Calculated properties

[r2SCAN] rhombohedral AlGaIrCa (space group R3m, no. 160), neutral vacancy on the aluminum sublattice (VAl), 52-atom supercell: mean outward shift of the defect site's first shell of neighbours = -0.072 Å, largest shift of a host atom = 0.132 Å